Calculations on a Zn atom (bonded to 4 O and 1 H; to 4 O without the defect; 1.96 Å from the defect) at interstitial H (charge -1; as H on metal; nearest metals Ga at 1.6 Å, Zn at 2.0 Å, Zn at 2.8 Å, Zn at 2.9 Å and Zn at 3.1 Å) in amorphous GaZnO_x (Ga/Zn = 1/5) with LAK on r2SCAN geometries (remark: such values missed their lab check; a learned potential made the glass; usually not the lowest form at this charge; includes a lasting rearrangement of the glass) yield a ⁶⁷Zn NMR quadrupolar coupling parameter C_Q of 20.2 MHz.

With r2SCAN with semicore states, we obtain for a Zn atom (bonded to 4 O at 1.90 to 2.05 Å) in amorphous In-Zn oxide (In:Zn = 1:2) (defect-free, quenched sample 1) (remark: such values missed their lab check; a learned potential made the glass) a ⁶⁷Zn NMR quadrupolar coupling parameter C_Q of -27.7 MHz.

With HSE06 on r2SCAN geometries, we obtain for a Zn atom (bonded to 5 O; 3.76 Å from the defect) at an O vacancy (charge 0; the missing O was bonded to 1 In and 2 Ga; nearest metals Ga at 1.6 Å, Ga at 1.7 Å, In at 2.0 Å, Ga at 3.0 Å and Ga at 3.3 Å) in amorphous In-Ga-Zn-O (In:Ga:Zn = 1:4:1) (remark: such values missed their lab check; a learned potential made the glass; the sign means little, as η is near 1) a ⁶⁷Zn NMR quadrupolar coupling parameter C_Q of -27.2 MHz.

With LAK on r2SCAN geometries, we obtain for a Zn atom (bonded to 4 O; 3.65 Å from the defect) at interstitial H (charge -1; as a hydroxyl; nearest metals Ga at 2.5 Å, In at 2.6 Å, Zn at 2.8 Å, In at 3.0 Å and In at 3.1 Å) in amorphous InGaZnO₄ with a low mass density of 5.24 g cm⁻³ (remark: such values missed their lab check; a learned potential made the glass; metals trap two of the electrons, and in HSE06 such forms are almost never as stable as charge +1) a ⁶⁷Zn NMR quadrupolar coupling parameter C_Q of -18.0 MHz.

Calculations on a Zn atom (bonded to 4 O at 1.91 to 2.11 Å) in amorphous In-Ga-Zn-O (In:Ga:Zn = 2:3:1) (sample 2, generated by quenching, no defect introduced) with LAK on r2SCAN geometries (remark: such values missed their lab check; a learned potential made the glass) yield a ⁶⁷Zn NMR quadrupolar coupling parameter C_Q of 15.8 MHz.

Calculations on a Zn atom (bonded to 4 O; 3.82 Å from the defect) at an O vacancy (charge 0; the missing O was bonded to 1 In and 3 Zn; nearest metals Zn at 1.6 Å, Zn at 1.8 Å, In at 1.9 Å, Zn at 3.1 Å and Zn at 3.2 Å) in amorphous InZnO_x (In/Zn = 1/3) with r2SCAN (remark: such values missed their lab check; a learned potential made the glass; it may ionize in a larger cell) yield a ⁶⁷Zn NMR quadrupolar coupling parameter C_Q of -16.9 MHz and an electric-field-gradient (EFG) asymmetry η of 0.83.

Calculations on a Zn atom (bonded to 4 O; 2.25 Å from the defect) at interstitial H (charge +1; as a hydroxyl; nearest metals Zn at 2.2 Å, Zn at 2.3 Å, In at 2.4 Å, Zn at 2.8 Å and In at 2.9 Å) in amorphous In-Zn oxide (In:Zn = 1:1) with HSE06 on r2SCAN geometries (remark: such values missed their lab check; a learned potential made the glass) yield a ⁶⁷Zn NMR quadrupolar coupling parameter C_Q of 18.3 MHz.

With r2SCAN, we obtain for a Zn atom (bonded to 5 O; to 4 O without the defect; 3.66 Å from the defect) at an O vacancy holding one H (charge +1; as H on metal; the missing O was bonded to 3 In and 1 Zn; nearest metals Zn at 1.6 Å, In at 2.1 Å, In at 2.6 Å, Zn at 3.0 Å and In at 3.0 Å) in amorphous In-Ga-Zn-O (In:Ga:Zn = 5:1:3) (remark: such values missed their lab check; a learned potential made the glass) a ⁶⁷Zn NMR quadrupolar coupling parameter C_Q of 34.9 MHz and an electric-field-gradient (EFG) asymmetry η of 0.47.

With HSE06 on r2SCAN geometries, we obtain for a Zn atom (neighbours O at 1.88, 1.88, 2.11 and 2.25 Å; nearest metal Ga at 2.99 Å; 2.56 Å from the defect) at an O vacancy (charge +2; the missing O was bonded to 1 Ga and 2 Zn; nearest metals Ga at 1.8 Å, Zn at 2.6 Å, Zn at 3.0 Å, Zn at 3.3 Å and Zn at 3.5 Å) in amorphous In-Ga-Zn-O (In:Ga:Zn = 1:3:6) (remark: such values missed their lab check; a learned potential made the glass; includes a lasting rearrangement of the glass) a ⁶⁷Zn NMR quadrupolar coupling parameter C_Q of -33.6 MHz and an electric-field-gradient (EFG) asymmetry η of 0.83.

With r2SCAN, we obtain for a Zn atom (bonded to 5 O; 3.85 Å from the defect) at an O vacancy (charge +2; the missing O was bonded to 2 In and 1 Ga; nearest metals In at 2.2 Å, Ga at 2.5 Å, Zn at 3.2 Å, Zn at 3.3 Å and In at 3.3 Å) in amorphous In-Ga-Zn-O (In:Ga:Zn = 5:1:6) (remark: such values missed their lab check; a learned potential made the glass; includes a lasting rearrangement of the glass) a ⁶⁷Zn NMR quadrupolar coupling parameter C_Q of 16.5 MHz and an electric-field-gradient (EFG) asymmetry η of 0.59.

With r2SCAN, we obtain for a Zn atom (bonded to 4 O; 3.92 Å from the defect) at an O vacancy holding two H (charge +2; as one H on metal and a hydroxyl; the missing O was bonded to 2 In and 2 Zn; nearest metals In at 2.2 Å, In at 2.6 Å, Zn at 2.7 Å, Zn at 3.0 Å and In at 3.8 Å) in amorphous In-Ga-Zn oxide (In:Ga:Zn = 2:1:2) (remark: such values missed their lab check; a learned potential made the glass; the structure isn't a minimum in HSE06) a ⁶⁷Zn NMR quadrupolar coupling parameter C_Q of 21.1 MHz and an electric-field-gradient (EFG) asymmetry η of 0.13.

With HSE06 on r2SCAN geometries, we obtain for a Zn atom (bonded to 4 O at 1.95 to 2.05 Å) in amorphous GaZnO_x (Ga/Zn = 1/2) (sample 1, generated by quenching, no defect introduced) (remark: such values missed their lab check; a learned potential made the glass; the sign means little, as η is near 1) a ⁶⁷Zn NMR quadrupolar coupling parameter C_Q of -21.0 MHz.